With r²SCAN+rVV10, we obtain for Au2SiS3 [P-1] a G-modulus of 9 GPa and an E of 23 GPa.